HSE06-D3(BJ)//r²SCAN+rVV10 run on α-cristobalite SiO2(101) with 4.9 single silanols per nm², reaction O-BH2* + H2O → O-BH(OH)* + H2 (co-reactant's ligand exchange; following O-H* + BH3 → O-BH2* + H2; the grafted B is bonded to one O of the surface), 1.63 nm² cell finished: calculated gap of the thin slab with its surface states (before the step) = 7.10 eV, highest occupied level of the slab (before the step, relative to vacuum) = -8.51 eV, lowest unoccupied level of the slab (before the step, relative to vacuum) = -1.41 eV, calculated gap of the thin slab with its surface states (at the transition state) = 6.42 eV, calculated gap of the thin slab with its surface states (after the step, with any gaseous product gone) = 7.64 eV, highest occupied level of the slab (after the step, with any gaseous product gone, relative to vacuum) = -8.66 eV
r²SCAN+rVV10 run on β-Si3N4(0001) with NH2 at 6.0 × 10¹⁴ cm⁻² and NH at 6.0 × 10¹⁴ cm⁻², reaction N-GaMe2* + NH3 + NH3 → N-GaMe(NH2)* + CH4 + NH3 (co-reactant's ligand exchange; following N-H* + GaMe3 → N-GaMe2* + CH4; the grafted Ga is bonded to one N and one NH2 of the surface), slab area 1.50 nm² per cell finished: calculated gap of the thin slab with its surface states (before the step) = 3.83 eV, calculated gap of the thin slab with its surface states (at the transition state) = 3.34 eV
HSE06-D3(BJ)//r²SCAN+rVV10 run on Ge(111), with one H on each top Ge atom, etch step Cl2(g) → Cl (on a further Ge) + Cl (on the site's neighbour Ge), with the surface's Ge-Ge and Ge-Ge parted, and Ge-H formed (the first reaction of Cl2 near the Ge-Ge back bond of (*Ge)3GeH), 1.25 nm² cell (remark: its electronic state is in doubt; its k-points omit Γ, so the gap may be too wide) finished: calculated gap of the thin slab with its surface states (at the transition state) = 0.01 eV